First-principles data

amorphous SiO2 network, one Ar atom, diffusion bottleneck of a single cell, in an Si9O9 ring, centered 2.57 Å from the closest atom of the guest-free glass, closest contact d(Ar–O) = 2.78 Å / r²SCAN+rVV10 (remark: a learned potential made the glass) / hop length: 3.6 Å / maximum net displacement of a glass atom in the jump over the barrier: 0.2 Å / single-jump E_a from the less stable side (coarser settings): 0.14 eV / E_m of that single hop from its lower-energy site (coarser settings): 0.36 eV
wurtzite Al0.75Sc0.25N doped with 8.33% Ga on the cation sites, zero stress, one Al32Sc12Ga4N48 special quasirandom structure (SQS) / r²SCAN+rVV10 / longitudinal acoustic velocity along c (open circuit): 9.09 km/s
gaseous Sn(OH)(dmap), name: (1-dimethylamino-2-propoxo)(hydroxo)tin / ωB97X-D3(BJ) / Sn Hirshfeld charge: 0.35 e / Hirshfeld (stockholder) charge of coordinated OH: -0.28 e / Hirshfeld charge on the 1-dimethylamino-2-propoxo ligand: -0.06 e
ruthenium aluminide (space group Pm-3m), interstitial Cl diffusion, highest-energy TS for 3D migration, Cl coordination: 3 Al + 2 Ru / r2SCAN (remark: rough, from a coarse k-mesh) / Ω_rel: 24.3 Å³
dissociative electron ionisation of isolated GaH2(OH) (products: GaH2, OH⁺, 2 e⁻) / r²SCAN-D4//ωB97X-D3(BJ) (remark: not checked against measurements) / thermodynamic threshold (T = 0 K): 17.46 eV
MeSH adsorbed on W(110), with half a layer of O in threefold hollows (2×1), associative (non-dissociative) adsorption at 0.88 nm⁻² / r²SCAN+rVV10 (remark: not checked against measurements; at best metastable, as a reacted form is lower in r2SCAN+rVV10) / ΔE_ads (negative means binding): -1.16 eV
gas-phase reaction SiMe3(NHSiMe3) + H2O → SiMe3(OH) + SiMe3(NH2) / ωB97M(2)//PBE0-D3(BJ) (remark: not checked against measurements; the barrier from the reactants' complex may be much higher) / one-step activation enthalpy at 298 K relative to the separated reactants: 113.5 kJ/mol
rock-salt MgO with 4 Sr for Mg in 16 formula units, one quasi-random cell, stress-free, space group Cm, pseudocubic axes a ≤ b ≤ c / PBEsol (remark: not checked against measurements; its symmetry isn't settled) / unit-cell dimension a: 4.467 Å / length of lattice vector b: 4.467 Å / length of lattice vector c: 4.558 Å / V/Z: 22.74 Å³ / max. cell-angle deviation from 90°: 0.6 °
amorphous Al2O3/amorphous SiO2 heterostructure, Si atom (bonded to 3 O at 1.64 to 1.72 Å and 1 Al at 2.58 Å; 1.3 Å from the defect's centre; 0.2 Å into the amorphous SiO2 from the interface) at an O vacancy (charge 0; 0.5 Å into the amorphous SiO2 from the interface) in a stack / PBEsol ΔSCF on HSE06 geometries (remark: atoms' shifts narrowly missed their lab check; one small model of the interface; the frozen core made Si's shifts 12% too large in test molecules) / Si 2p core-level shift (CLS) referenced to the same atom in the defect-free cell: -0.57 eV / Si 2p chemical shift due to initial-state effects, relative to the same atom in the defect-free system: -0.04 eV / screening part of the defect-induced Si 2p core-level shift (same atom, with vs. without the defect): -0.53 eV
amorphous HfO2 surface with an OH density of 6.7 nm⁻², reaction Hf(NMe2)4 → Hf(NMe2)3* + NMe2* (Hf(NMe2)4 = tetrakis(dimethylamido)hafnium), 1.19 nm² surface unit cell, gas-phase pressure of 10 Pa / transition-state theory on optB88-vdW//r²SCAN+rVV10 (remark: r2SCAN+rVV10 missed its lab check on sticking probabilities; includes a rearrangement of the surface; one patch of a glass that a learned potential made; with estimated vibrations) / log10(k/s⁻¹) from the adsorbed state at 250 °C: 10.7
a-InZnO (In:Zn = 2:1), O atom (bonded to 4 In; 3.86 Å from the defect) at an O vacancy (charge 0; the missing O was bonded to 2 In and 2 Zn; nearest metals In at 1.7 Å, Zn at 2.2 Å, In at 2.4 Å, Zn at 2.6 Å and Zn at 3.3 Å) / r2SCAN (remark: not checked against measurements; a learned potential made the glass; with the core hole its sign may differ) / O 1s binding energy shift without final-state effects, relative to the O average in the defect-free film: 0.27 eV / O 1s binding energy shift without final-state effects, relative to the same atom in the absence of the defect: 0.17 eV
amorphous Si3N4 with 4.3 NH2 and 4.3 NH per 100 Å² of surface, reaction C2H7ClNSi* + H* → C2H8ClNSi at a full inhibitor layer of dichlorodimethylsilane (bound by SiMe2Cl2 + H* → SiC2H6Cl* + HCl; 2.6 per nm²), surface cell area 1.16 nm² / r²SCAN+rVV10 (remark: this method missed its lab check on layers' densities and losses; its edge-sharing tetrahedra may be unusually reactive; one patch of a glass that a learned potential made; the products lie above the transition state; the slab has a lower form) / activation barrier: 2.40 eV
aluminum arsenide, Mg interstitial (Mg_i), +2 charge state, 1 × 10²⁰ defects per cm³, excluding phonon scattering by free carriers / PBEsol (partly with r²SCAN force constants) + T-matrix and Boltzmann transport (remark: the same calculation in r2SCAN missed its lab check on dopants that give free carriers; the defect's scattering is probably a little low) / lattice contribution to thermal conductivity at room temperature including boundary scattering with L_b = 20 nm: 5.72 W/mK / lattice contribution to thermal conductivity at room temperature including boundary scattering with L_b = 100 nm: 12.2 W/mK / lattice contribution to thermal conductivity at room temperature including boundary scattering with L_b = 1000 nm: 26.1 W/mK
the gas-phase dissociative ionization e⁻ + IrF2 → IrF⁺ + F + 2 e⁻ / PBE0-D3(BJ)//ωB97X-D3(BJ) (remark: not checked against measurements) / thermodynamic threshold (T = 0 K): 14.21 eV
gas-phase dissociative electron attachment e⁻ + MoCl4(NCMe)2 → MoCl3(NCMe)2 + Cl⁻, NCMe: acetonitrile / PBE0-D3(BJ)//ωB97X-D3(BJ) (remark: not checked against measurements) / thermodynamic threshold (T = 0 K): -0.63 eV
bixbyite indium oxide, Fe atom occupying an In lattice site (FeIn), charge +1, spin 2, on the In site with 6 O at a mean 2.19 Å, about C2 symmetry, nucleus: In with 6 O at 2.17 to 2.21 Å, 3.36 Å from the atom with the most spin, mean of 2 alike / HSE06 (remark: the isotropic part lacks core polarization) / A(¹¹⁵In) principal value (smallest in magnitude): 2.39 MHz / indium-115 hyperfine tensor eigenvalue with the second-largest absolute value: 3.14 MHz / ¹¹⁵In HFC tensor principal value of greatest magnitude: 4.50 MHz
wurtzite AlN with Ca on 8.33% of the cation sites and Zr on 8.33% of the cation sites, stress-free, one quasi-random Al40Ca4Zr4N48 cell, lowest unconstrained path found for polarization reversal in 48 formula units / PBEsol (remark: not checked against measurements) / energy barrier for polarization reversal: 68.3 meV per formula unit
p(2×1)-O/Mo(110) (0.5 ML, threefold hollow), C atom (in C2H5; bonded to 2 H and C, and to 2 Mo of the surface) of reacted AlEt3 (split into C4H10Al (on O) and C2H5 (on Mo)), surface coverage 0.89 nm⁻² / PBEsol ΔSCF on r²SCAN+rVV10 geometries (remark: its lab check passed, but had no case like this; other products may be lower) / Fermi-referenced C 1s XPS binding energy calibrated to a single measured peak: 283.71 eV
4H-silicon carbide, vacant Si site (VSi), 4H structure, spin-1 center with net charge -2, k site of the Si sublattice, roughly Cs symmetry / r²SCAN on HSE06 geometries (remark: not fully relaxed) / total spin population on the C atoms: 1.94 electrons / total spin population on the Si atoms: 0.06 electrons
gaseous TiCpMe⁺, doublet, cation of: (cyclopentadienyl)(methyl)titanium / ωB97X-D3(BJ) / zero-point vibrational energy (ZPVE): 3.222 eV
Bi-doped tetragonal (P42/nmc) ZrO2 with Bi on 18.8% of cation sites and compensating vacancies on 4.69% of O sites, zero stress, one Zr26Bi6O61 special quasirandom structure (SQS) / r2SCAN (remark: the same calculation in r2SCAN+rVV10 missed its lab check; the tetragonal cell is distorted, and is tetragonal only on average; the cell is held, and may deform if free) / ⟨ε^S⟩, static relative permittivity: 44.3 / lowest principal clamped static permittivity ε^S: 31.2 / middle eigenvalue of the static dielectric tensor at fixed strain: 46.6 / maximum principal value of the clamped static dielectric tensor (constant strain): 55.1
the gas-phase oxidative addition WCp2 + SiH2Cl2 → WH(SiHCl2)Cp2 / PBE0-D3(BJ)//ωB97X-D3(BJ) (remark: the same calculation in ωB97M-V missed its lab check on activation energies; part of the path wasn't followed, so the barrier may be higher; strong spin-orbit coupling is left out) / enthalpy of activation at 298 K (triplet pathway, from separated reactants): -16.4 kJ/mol
a shorted capacitor of tetragonal (P4mm) PbTiO3 (001) between Ir(001) electrodes, 17 cation planes thick, ending in TiO2, fcc Ir strained to fit the film, abrupt single-domain model / RPBE on r²SCAN+rVV10 geometries (remark: the same calculation in HSE06 missed its lab check; carriers spilled into the film in r2SCAN+rVV10, so barriers and fields reflect a pinned band edge, not the interface) / Schottky barrier for electrons Φ_Bn (P away from the contact): 0.39 eV / electron Schottky barrier height with polarization pointing toward the interface: -0.37 eV / Φ_p (P pointing away from the interface): 1.34 eV / hole SBH at the interface on the head side of the polarization vector: 2.10 eV
silicon, interstitial La diffusion, path: the lowest for long-range travel, charge +3 / r2SCAN (remark: a change of spin could lower the barrier; this method missed its lab check) / lowest principal value of the elastic dipole difference, saddle point minus orientation-averaged ground state (positive = expansive): -5.3 eV / intermediate principal value of the saddle-point elastic dipole tensor relative to the orientation-averaged ground state (positive = expansive): -4.9 eV / largest eigenvalue of ΔP_ij = P_ij(saddle) − ⟨P_ij(ground state)⟩ averaged over orientations (positive for lattice expansion): 10.5 eV